r²SCAN run on rhombohedral SrCu2Be in No. 166, (10-14) slab finished: WF = 3.00 eV
r²SCAN+D4 run on tetragonal Pt5AlI2 in No. 139, (001) slab finished: WF = 3.98 eV
r²SCAN run on tetragonal Ca5Sn2Ge2Te3 in No. 123, (110) slab finished: WF = 3.91 eV
r²SCAN run on cubic W3Ge in No. 223, (100) slab finished: WF = 4.47 eV